Simulation summary

Compound  Symmetry  Case  Functional  Remark  Result
amorphous In-Ga oxide (In:Ga = 3:1)  -  Ga atom (bonded to 5 O; 2.55 Å from the defect) at interstitial H (charge -1; as a hydroxyl; nearest metals In at 2.4 Å, Ga at 2.6 Å, In at 2.6 Å, In at 2.7 Å and In at 2.8 Å)  DFT-r2SCAN  not checked against measurements; a learned potential made the glass; it may ionize in a larger cell; metals trap two of the electrons, and in HSE06 such forms are almost never as stable as charge +1; without the cell's charged background, about 0.2 eV higher per unit of positive charge; with the core hole its sign may differ  initial-state ΔBE(Ga 1s) vs. the Ga mean in the defect-free film 0.00 eV; ΔEB(Ga 1s, initial state) with respect to the same site in the defect-free cell 0.09 eV
zinc-blende SiGe  F-43m  technetium on the silicon site, an ordered alloy, charge 0, spin 1/2, about D2d symmetry  r2SCAN on HSE06 geometries  -  spin population summed over all Ge atoms -0.09 electrons; spin population summed over all Si atoms 0.09 electrons; spin population summed over all Tc atoms 1.00 electrons
reaction Ni(iPr-amd)* → Ni* + iPr-amd* on Al-terminated Ni2Al3(10-11)  -  iPr-amd: N,N'-diisopropylacetamidinate  RPBE//rev-vdW-DF2  -  reaction barrier measured from the adsorbed reactant 0.90 eV
solid Bi(C7H14NS2)3 (C7H14NS2 has SMILES CCCCN(CC)C(=S)[S-])  -  molecular solid, P-1, 2 f.u. per primitive cell  rev-vdW-DF2  this method missed its lab check on differences between like compounds  Δ_subE_ZPE -4.6 kJ mol⁻¹
gas-phase oxygen transfer Rh(hfac)(CO) + N2O → RhO(hfac)(CO) + N2  -  hfac: hexafluoroacetylacetonate  ωB97X-D3(BJ)  -  newly formed Rh–O bond distance in product 1 1.74 angstrom; Mayer bond order of the new Rh-O bond in the first product 1.59; q_Rh (Hirshfeld, product 1) 0.41 e
hydroxylated monoclinic HfO2(-111), with 2.3 terminal OH, 2.3 bridging OH and 2.3 H2O per nm²  -  N atom (in C8H25N4Sn; bonded to H, 2 C and Sn) of reacted Sn(NMe2)4 (turned into C8H25N4Sn (with H from the slab, on Hf and O)), coverage 0.76 per nm²  HSE06 ΔSCF on r2SCAN+rVV10 geometries  its lab check passed, but had no case like this; other products may be lower  N 1s BE (vs. E_vac of the adsorbate-free surface, one-point calibration to experiment) 404.93 eV
NH₂/NH-terminated β-Si₃N₄(0001) (6.0 NH₂ nm⁻², 6.0 NH nm⁻²)  -  band of the antisymmetric C-H stretch of CH3 bonded to N (one mode per cell) at the reacting site after the step N-Hf(NH2)(NEtMe)2* + NH3 → N-Hf(NH2)2(NEtMe)* + HNEtMe (earlier: Hf(NEtMe)4 binds at N-H and loses NEtMe as HNEtMe, then NH3 replaces the grafted group's NEtMe with NH2, releasing HNEtMe), 1.5 nm² per periodic cell  DFT-PBEsol  the product may have lower forms  bond length averaged over the stretching bonds 1.104 angstrom
TaN  P-62m  V_Ta–B complex, lowest-energy Ta site, B with 2 N neighbours, incl. vacancy formation energy, μ(B) from α-B (rhombohedral), μ(Ta) from elemental Ta  DFT-r2SCAN  not checked against measurements  solution energy E_sol excluding zero-point energy 4.24 eV
theta-Al₂O₃  -  nitrogen on the oxygen site, O site, CN = 4 (Al), d_avg = 1.93 Å, M = 1 μB (q = 0), 0 μB (q = -1), metastable at q = 0  HSE06 + one-dimensional multiphonon theory  the carrier changes its orbital on the way; from an extrapolated curve; near or past the s-wave limit, so it only shows fast capture; such values missed their lab check badly, and real capture can be far faster  direct multiphonon hole capture cross-section at 300 K, charge state -1 1.7e-13 cm²; direct multiphonon hole capture cross-section at 150 K, charge state -1 3.3e-13 cm²; direct multiphonon hole capture cross-section at 450 K, charge state -1 1.2e-13 cm²; Cp (300 K, direct multiphonon capture, defect charge q = -1 before capture) 7.9e-07 cm³/s; thermal activation energy of σp near 300 K, hole capture by the defect in charge state -1 -0.02 eV
monoclinic ZrO₂  -  carbon on the oxygen site paired with carbon on the oxygen site, charge +1, spin 1/2, on the O site with 3 Zr at a mean 2.09 Å and the O site with 3 Zr at a mean 2.09 Å, about C1 symmetry, nucleus: Zr with 6 O at 2.04 to 2.29 Å and 1 C at 2.36 Å, 3.27 Å from the atom with the most spin  PBEsol on HSE06 geometries  hardly checked against measurements for such a metal; the orbital term is left out, and may be large; the isotropic part lacks core polarization  ⁹¹Zr anisotropic hyperfine coupling constant b (A∥ = a + 2b) -4.61 MHz
oxygen interstitial close to the amorphous HfO₂/amorphous Al₂O₃ interface  -  4.4 Å deep in the a-HfO₂ layer measured from interface 2, with bonds to 1 Hf and 2 O when charged +2, and to 3 Hf when charged -2  DFT-HSE06  one site in one model  integrated spin density in charge state +2 0.00 Bohr magnetons; shortest interatomic distance from the O atom to a bonded neighbor, O, charge state +2 1.430 angstrom; IAO atomic charge of O for the defect in charge state +2 0.01 e
solid Cr(C6H9)(C5H5)(CO)2 (C6H9 has SMILES C1=CCCC[CH-]1)  -  molecular crystal, space group P21/c, 4 formula units per primitive cell  rev-vdW-DF2  this method missed its lab check on differences between like compounds; melting and decomposition are ignored; this method overstates metal-organics' vapor pressures, on average over tenfold; this functional's sublimation energies depend on the pseudopotentials  log10 vapour pressure (Pa) at 25 °C -1.7; log10 vapour pressure (Pa) at 50 °C -0.3; log10 vapour pressure (Pa) at 100 °C 1.8; log10 vapour pressure (Pa) at 150 °C 3.5; T_sub at a vapor pressure of 1 Torr 381 K
bare Ag(111)  -  surface Ag atom (bonded to 9 Ag, and to Ti of the adsorbate; 0.1 Å below the adsorbate-free surface's top heavy atom) beside the adsorbed product of the step TiCl4 → TiCl3* + Cl*, coverage 0.87 per nm²  r2SCAN ΔSCF on r2SCAN+rVV10 geometries  its lab check passed, but had no case like this; the product may have lower forms  EB(Ag 3d5/2) (EF = 0, calibrated to one experimental line) 368.39 eV; Ag 3d5/2 BE shift from the substrate signal 0.08 eV; initial-state contribution to the Ag 3d5/2 core-level shift relative to the substrate peak 0.26 eV; Ag 3d5/2 final-state shift vs. the substrate line -0.18 eV
one Br atom on a suspended h-BN monolayer with a V_B whose 3 rim atoms are O-substituted  -  -  rev-vdW-DF2 on r2SCAN+rVV10 geometries  r2SCAN+rVV10 missed the one such barrier measured; bonds of the sheet break open; partly strain, at r2SCAN+rVV10's lattice constant  ETS for permeation (relative to the free atom) 4.18 eV; ETS for penetration relative to ½ Br₂ 5.42 eV; saddle-point energy for passage through the sheet, relative to the pristine-sheet adatom 4.77 eV
a-GaZnO (Ga:Zn = 2:1)  -  Zn atom (with a share of the trapped electrons; neighbours O at 2.04, 2.05 and 2.07 Å; nearest metal Ga at 2.42 Å; 5.19 Å from the defect) at interstitial H (charge -1; as a hydroxyl; nearest metals Ga at 2.4 Å, Ga at 2.6 Å, Ga at 2.8 Å, Ga at 2.9 Å and Ga at 3.1 Å)  DFT-r2SCAN  such values missed their lab check; a learned potential made the glass; metals trap two of the electrons  C_Q (e²qQ/h) of ⁶⁷Zn 15.2 MHz; asymmetry parameter of the nuclear quadrupole interaction 0.69
added carbon atom in amorphous Ru₇₀Ta₃₀  -  in one cell, at the most stable site, with nearby atoms Ru 2.07, Ru 2.09, Ru 2.14, Ru 2.19, Ta 2.31, Ta 2.35, Ta 2.43 Å away, without zero-point energy  RPBE on rescaled r2SCAN geometries  not checked against measurements; a learned potential made the glass  solution energy at the most stable site per atom, relative to diamond 0.07 eV
amorphous InGaZnO_x (In/Ga/Zn molar ratio 2/3/1)  -  O atom (bonded to 3 In and 1 Zn; 3.48 Å from the defect) at interstitial H (charge -1; as H on metal; nearest metals In at 1.8 Å, Zn at 1.9 Å, Ga at 2.3 Å, In at 2.6 Å and In at 3.5 Å)  LAK on r2SCAN geometries  such values missed their lab check; a learned potential made the glass; usually not the lowest form at this charge; includes a lasting rearrangement of the glass  ¹⁷O quadrupolar coupling constant C_Q 1.11 MHz
the reaction Ru(C6H6)* → Ru(cyclo[CCHCHCHCHCH])* + H* on Ru/Si-terminated CsCl-type RuSi(110) precovered with 14.4 Si per nm²  -  0.97 nm² cell  rev-vdW-DF2  this method missed its lab check on clean surfaces' barriers; the surface itself rearranges; the barrier may be too low, as DFT didn't follow the whole path; it binds differently on the clean surface  ΔEa,app (covered − clean), with gas-phase reference states -0.46 eV
amorphous Si₂N₂O network  -  reaction Si-N + CH3OH → Si-OCH3 + H-N of one molecule with one Si-N bond, one representative bond, length 1.75 Å, reacting Si center with 1 O and 3 N neighbors, departing N with 3 Si at 87° and 134° relative to the bond  PBE0-D3(BJ) on r2SCAN+rVV10 geometries  the same calculation in r2SCAN+rVV10 missed its lab check on reaction energies; a learned potential made the glass; other bonds change too; the attacked bond doesn't fully break  reaction energy relative to the gas-phase molecule and the pristine glass (negative = exothermic) 1.76 eV
a shorted capacitor of wurtzite Al0.67Sc0.33N (0001) between Ti-ended TiN(111) electrodes  -  8 cation planes thick, ordered alloy with zigzag chains of the rarer cation, rock-salt TiN strained to fit the film, single domain, with 1/3 F added for each outermost cation at its top interface, polarized toward the top interface, at the interface that the polarization points toward  r2SCAN+rVV10  not checked against measurements; the electrode is strained by up to 5.6%  maximum height of the film's N atoms above its outermost cation plane -0.53 angstrom
zircon-type ZrSiO₄  -  silicon vacancy, charge 0, spin 1, about C1 symmetry, nucleus: O with 2 Zr at 1.97 Å, 2.44 Å from the atom with the most spin  DFT-HSE06  a lower, rearranged state exists; the state is in doubt  principal component of A(¹⁷O) with the smallest absolute value -1.45 MHz; principal component of A(¹⁷O) with the second-largest magnitude -1.90 MHz; largest-magnitude principal value of the ¹⁷O hyperfine tensor -11.5 MHz; core spin-polarisation contribution to A_iso(¹⁷O) 2.65 MHz
gaseous Y(OH)3  -  name: trihydroxoyttrium  binary-encounter-Bethe (BEB) theory on G0W0 levels//ωB97X-D3(BJ)  not checked against measurements  σ_ion (total, electron impact, 100 eV) 11.1 Å²; σ_ion (total, electron impact, 200 eV) 9.28 Å²; σ_ion (total, electron impact, 500 eV) 5.69 Å²; σ_ion (total, electron impact, 1000 eV) 3.51 Å²
ZnO  -  zinc vacancy paired with silver on the zinc site, charge +1, spin 1, about C1 symmetry, nucleus: O with 3 Zn at 2.02 to 2.03 Å, 3.65 Å from the atom with the most spin  DFT-HSE06  the ground state is unsure  principal component of A(¹⁷O) with the smallest absolute value 35.9 MHz; principal component of A(¹⁷O) with the second-largest magnitude 36.3 MHz; largest-magnitude principal value of the ¹⁷O hyperfine tensor -149 MHz; core spin-polarisation contribution to A_iso(¹⁷O) 53.4 MHz
metathesis reaction MoH₃Cl + SiH₄ → MoH₄ + SiH₃Cl in the gas phase  -  -  PBE0-D3(BJ)//ωB97X-D3(BJ)  not checked against measurements; the saddle lies below the separated products  enthalpy barrier at 298 K with respect to the free reactants on the triplet potential energy surface 52.6 kJ mol⁻¹